At the r²SCAN level, interstitial hydrogen in amorphous InGaZnO₄ quenched at 3 K/ps (Ga–H–Zn bridge in charge state -1, Ga–H 1.72 Å, H–Zn 1.78 Å, min. H···O separation 2.40 Å) (remark: a learned potential made the glass; this method's wavenumbers just missed their lab check) shows an ω_max of H (harmonic) of 1595 cm^-1 and a Bader atomic charge of H of -0.49 e.
At the HSE06 at r2SCAN's lattice level, Zr on Si's site next to interstitial H in alpha-quartz SiO2 in P3221 (charge +1, C1 symmetry, local vibrational mode: the only one, mainly a stretch of O-H) (remark: rough, as the stretch pulls hard on its neighbours) shows a harmonic wavenumber of 3371 cm^-1.